monoclinic ordered In₀.₈Ga₀.₂Sb₀.₆As₀.₄ (Cm) by PET-OMat-S (machine-learned potential) -> v_L (polycrystal) 3.661 km s⁻¹, S-wave velocity of the polycrystalline material 2.032 km s⁻¹, elastic Debye temperature θ_D 211.6 K
orthorhombic ordered Ta₀.₅Nb₀.₅As₀.₅P₀.₅(010) surface (Imm2), film thickness 6.8 Å by r2SCAN (remark: doubtful: it includes the strain energy of another functional's geometry) -> surface energy γ 2.6 J/m²
Sc2VN3 (P-3m1), (10-10) surface, 10.5 Å film by LDA -> N(E) within ~0.2 eV of E_F 0.396 states/eV per atom
ThHg₂, (112̄0)-oriented film, thickness ≈ 7 Å, In substituted for the outermost Hg by r²SCAN+SOC -> N(E) within ~0.2 eV of E_F 0.941 states/eV per atom
HfSeTe (P-3m1), sheet, 2 layers by PBE -> N(E) within ~0.2 eV of E_F 0.225 states/eV per atom
monoclinic Ga₄Al₂P₃N₃ (Pm) by r2SCAN (remark: doubtful: it includes the strain energy of another functional's geometry) -> ΔH_f -0.5 eV per atom
Al6As2PSb3 (Cm) by PBE -> electron effective mass 0.12 m_e
rhombohedral ordered In₀.₅Ga₀.₅As₀.₅Sb₀.₅ (R3m), neutral antimony antisite on the gallium site, 52 atoms per supercell by PBE -> N(E) within ~0.4 eV of E_F 0.103 states/eV per atom
monoclinic La₂SO₆ (C2/c) by PBE -> calculated energy band gap 4.8 eV; vs experiment: band gap = 5.3 eV (monoclinic)
NbMoGe4 (Pmc21), neutral Nb vacancy, 24-atom cell, from the pure elements by PBE (remark: doubtful: it includes the strain energy of another functional's geometry) -> E_form 2.6 eV
trigonal Na₂PdC₂(112̄0) surface (P3̄m1), film thickness 4.5 Å by PBE (remark: doubtful: it includes the strain energy of another functional's geometry) -> surface energy γ 0.4 J/m²
PtNiGeSi (Pmc21), (010) surface, 18.0 Å film by PBE -> surface energy γ 1.6 J/m²